Simulation summary

Q: What does HSE06 give for a Se-for-O substitution in monoclinic IGZO (InGaZnO$_{4}$) in P2/m (ordered cation arrangement, at the O site with 2 Ga and 2 Zn nearest neighbours, mean distance 2.03 Å, net magnetization 1 μB in charge state +3 and 0 μB in charge state +2, metastable structure in charge state +3) (remark: one charge is never the lowest (negative U); one charge would lose its carrier to a band; such energies were too low in their lab check)?
A: The vertical transition energy for radiative electron capture, initial charge state +3 is 1.84 eV and the vertical optical transition energy for hole ionization at q = +3 is 1.18 eV.

Q: What does LAK + Landauer transport give for the Σ65 (740)[001] symmetric tilt grain boundary in fcc Cu (remark: the same calculation in r2SCAN missed its lab check)?
A: The resistance–area product (RA) is 0.137 fΩ m², the mean electron reflectance is 13.7 % and the ballistic Landauer conductance per unit area is 0.9998 ×10¹⁵ S/m².

Q: What does r²SCAN give for the vacancy–Cl complex (V$_{\mathrm{S}}$–Cl$_{\mathrm{S}}$) in tungstenite (tungsten disulfide) in P6$_{3}$/mmc (2H polytype, at the measured lattice, charge -1, atom: Cl with 3 W at 2.43 to 2.44 Å and 2 S at 3.10 Å, part of the defect)?
A: The ground-state Bader charge of Cl is -0.54 e.

Task: estimate the HSE06 ΔSCF on r2SCAN geometries result for an In atom (with a share of the trapped electrons; neighbours O at 2.10, 2.22, 2.28 and 2.31 Å; nearest metal Ga at 2.90 Å; 1.8 Å from the defect) at an O vacancy (charge 0; the missing O was bonded to 3 In and 1 Ga; nearest metals Ga at 1.5 Å, In at 1.8 Å, In at 2.3 Å, In at 2.8 Å and In at 3.8 Å) in amorphous In-Ga-Zn oxide (In:Ga:Zn = 4:1:1) (remark: not checked against measurements; a learned potential made the glass).
Answer: In 3d BE shift vs. mean In BE of the defect-free film -0.11 eV

Q: What does r2SCAN+rVV10//rev-vdW-DF2 give for Ni(iPr-amd)2 adsorbed on Ni/Si-terminated NiSi(111) (iPr-amd: N,N'-diisopropylacetamidinate) (remark: the same calculation in rev-vdW-DF2 missed its lab check on binding energies)?
A: The harmonic Gibbs free energy of adsorption at 10 Pa and 200 °C is -2.13 eV, the harmonic Gibbs free energy of adsorption at 10 Pa and 300 °C is -1.77 eV and the harmonic Gibbs free energy of adsorption at 10 Pa and 400 °C is -1.41 eV.

Q: What does optB88-vdW//rev-vdW-DF2 give for CH adsorbed on Si-terminated ZrSi2(021) (axes c < a < b) (remark: the same calculation in rev-vdW-DF2 missed its lab check)?
A: The E$_{form}$ using CH$_{4}$ gas and H$_{2}$ gas as references is 0.70 eV.

Task: estimate the rev-vdW-DF2//r2SCAN+rVV10 result for the reaction [C2H3O2]* + MoO2Br2 → Br* + [C2H3O2]MoO2Br at a full inhibitor layer of acetic acid (bound by AcOH + OH* → C2H3O2* + H2O; 3.4 per nm²) on amorphous SiO$_{2}$ surface with an OH density of 4.1 nm⁻² (surface cell area 1.45 nm²) (remark: not checked against measurements; a higher saddle may lie on the way; an unconfirmed saddle; one patch of a glass that a learned potential made; the slab has a lower form).
Answer: transition-state energy relative to the separated reactants 1.01 eV and activation barrier from the adsorbed state 1.67 eV

Q: What does HSE06-D3(BJ)//r2SCAN+rVV10 give for the reaction O-H* + MoO2Cl2 → O-MoO2Cl* + HCl (first ligand exchange) on hexagonal La$_{2}$O$_{3}$(0001) hydroxylated to 10.0 OH/nm² (1.20 nm² supercell) (remark: not checked against measurements)?
A: The reaction energy ΔE, separated reactants → separated products is -1.64 eV, the reaction energy ΔE, separated reactants → separated products, at the most favorable site found is -1.82 eV, the reaction energy to the adsorbed product state, referenced to the separated reactants, before desorption is -2.01 eV and the desorption energy of the gas-phase product is 0.37 eV.